At the PBEsol level, tetragonal ordered Sn0.25Si0.75 (#122) (remark: doubtful: it includes the strain energy of another functional's geometry) shows a mixing energy relative to Sn and Si in the I41/amd structure of 115.2 meV/atom.